At the TASK level, trigonal RbTlAg<sub>2</sub>Te<sub>2</sub> (P-3m1) shows a calculated energy gap of 1.23 eV.
According to revTPSS, rhombohedral Ti<sub>4</sub>VC<sub>2</sub>N<sub>3</sub> (R3m) has a DOS within ~0.2 eV of E<sub>F</sub> of 0.343 states/eV per atom.
At the r²SCAN level, tetragonal Ni<sub>5</sub>Sn<sub>2</sub> (P4/mmm) shows a volume of 13.9 Å^3/atom.
According to rev-vdW-DF2, ZrSeTe (P-1) (on the lattice of ReSeTe) has a DOS within ~0.4 eV of E<sub>F</sub> of 0.418 states/eV per atom.
At the LDA level, hexagonal HfTe (P6<sub>3</sub>/mmc) shows a heat of formation of -0.72 eV/atom.
At the optB86b-vdW level, tetragonal Hf<sub>7</sub>Mo (I4/mmm) (remark: doubtful: it includes the strain energy of another functional's geometry) shows a heat of formation of 0.11 eV/atom.
At the mTASK level, hexagonal PtZn<sub>2</sub>Sn (P6<sub>3</sub>/mmc) (remark: doubtful: the k-mesh, or the interpolation on it, may be too coarse) shows a DOS within ~0.2 eV of E<sub>F</sub> of 0.185 states/eV per atom.
According to PBEsol, VFeIrNi (Pmmm) (+0.5% biaxial strain in the (001) plane) (remark: doubtful) has a unit-cell edge length a of 3.610 angstrom, a unit-cell edge length b of 3.664 angstrom, a unit-cell edge length c of 3.633 angstrom, a mass per unit volume of 12.36 g cm⁻³, a mean NN distance of 2.561 angstrom and a shortest center-to-vertex distance in the V coordination polyhedron of 2.561 angstrom.
At the PBEsol level, CaTi2In4 (I4/mmm) shows a volume of 21.5 Å^3/atom.
According to PBEsol, tetragonal BaCu<sub>2</sub>O<sub>2</sub> (I4<sub>1</sub>/amd) (+2% uniaxial strain parallel to [001]) has an energy relative to the unstrained structure of 1.906 meV atom⁻¹ and a uniaxial stress σ (positive in tension) of 1.979 GPa.
At the MACE-MPA-0 (machine-learned potential) level, Rh3PtCu4 (P2/m) shows a Hill shear modulus of 80.37 GPa, a polycrystalline Young's modulus (Hill) of 210.7 GPa, a ν<sub>VRH</sub> of 0.310, a longitudinal sound velocity v<sub>l</sub> (polycrystalline) of 5.000 km/s, an isotropic aggregate V<sub>S</sub> of 2.621 km/s and a Debye temperature (elastic) of 367.0 K.
At the r²SCAN level, monoclinic Tl<sub>2</sub>Se<sub>5</sub> (C2/m) (remark: doubtful) shows an orientationally averaged effective hole mass (harmonic average) of 0.437 m0.
According to r²SCAN, tetragonal HgBe<sub>4</sub>S<sub>5</sub> (I-4) has a mass per unit volume of 4.048 g cm⁻³, a mean NN distance of 2.155 angstrom, a unit-cell edge length a of 7.986 angstrom, a unit-cell edge length c of 5.106 angstrom and a mean Be-site bond distance (CN = 4) of 2.132 angstrom.
At the SCAN0 level, orthorhombic Rb<sub>2</sub>CuAgHfTe<sub>4</sub> (C222) (under 3 GPa) shows a calculated energy gap of 2.62 eV.
According to HSE06+D3(BJ), triclinic Sc<sub>2</sub>Si<sub>4</sub>O<sub>11</sub> (P-1) (+0.8% uniaxial strain parallel to [100]) has a calculated energy gap of 6.01 eV.
According to PBEsol+DMFT, monoclinic FeCo<sub>4</sub>Ni<sub>2</sub>Pd (Pm) has a largest screened d-shell local moment in the paramagnetic phase of 2.352 μ_B and a max. d-shell μ<sub>inst</sub> of 2.661 μ_B.
At the PET-OMat-S (machine-learned potential) level, monoclinic ZrNi<sub>3</sub>Si<sub>2</sub> (C2/m) shows a lowest Γ-point phonon frequency excluding acoustic modes (imaginary reported as negative) of 83.47 1/cm.
At the r²SCAN level, tetragonal RbKSc<sub>2</sub>P<sub>2</sub>O (I4mm) shows a volume of 22.9 Å^3/atom.
At the HSE06 level, monoclinic In<sub>3</sub>AlP<sub>2</sub>Sb<sub>2</sub> (C2) (remark: doubtful: it includes the strain energy of another functional's geometry) shows a total energy with respect to the Cmm2-ordered phase of 7.327 meV atom⁻¹.
At the r2SCAN0 level, double perovskite Ba<sub>2</sub>YSbO<sub>6</sub> (shear strain of +2.25% between the [110] and [001] directions) shows a calculated direct band gap of 6.972 eV.
At the r²SCAN level, trigonal Ba<sub>3</sub>Ta<sub>2</sub>CrO<sub>9</sub> (P-3m1) (-1% uniaxial strain parallel to [0001]) shows a volume of 13.2 Å^3/atom.
At the rev-vdW-DF2 level, orthorhombic As<sub>2</sub>S<sub>3</sub> (Pnma) (keeping the Sb<sub>2</sub>S<sub>3</sub> lattice) shows an orientationally averaged effective hole mass (harmonic average) of 2.264 m0.
According to HSE06@PBE, a 2D sheet of SnO<sub>2</sub> has a VBM depth below vacuum of 9.69 eV.
According to BEEF-vdW, rhombohedral Sn<sub>2</sub>Ge<sub>2</sub>Si<sub>3</sub> (R3m) has a heat of formation of 0.13 eV/atom.